First-principles data

Li₂CeN₂ (P3̄m1), (0001) slab by r2SCAN => ionization potential (IP) 2.81 eV
Cu₂SnSeS₂ (Cmc2₁) by r2SCAN => r2SCAN electron-phonon coupling constant λ at a doping of 0.05 holes per atom 0.176, Allen–Dynes log-average phonon frequency (0.05 holes/atom, r2SCAN) 12.4 meV, superconducting critical temperature Tc at a hole doping of 0.05 per atom (anisotropic theory, r2SCAN) 0.0 K, superconducting critical temperature Tc at a hole concentration of 0.05 per atom in r2SCAN 0.0 K